## Hf4Mn2Fe5Co (space group C2/m)
MACE-MPA-0 (machine-learned potential) results
transverse wave speed c_T in a polycrystalline solid: 2.414 km s⁻¹
Debye characteristic temperature from elastic data: 332.4 K

## BaSr2Pd2Cd2 (space group C2/c)
PET-OMat-S (machine-learned potential) results
transverse wave speed c_T in a polycrystalline solid: 1.507 km s⁻¹
Debye characteristic temperature from elastic data: 159.7 K